Calculated properties

Crystal & Method & Result \\
\hline
Pm-3m VRh3(110) on I4/mmm molybdenum disilicide (101), lattice match 3 & r²SCAN+rVV10 & work of separation 4.79 J/m²; shortest distance across 2.28 Å; contact potential -0.750 eV \\
F-43m ScAuSn(110) on R-3m RbLuO2(10-11) & r²SCAN+rVV10 & work of separation 1.06 J/m²; shortest distance across 1.97 Å; interface dipole 4.39 eV \\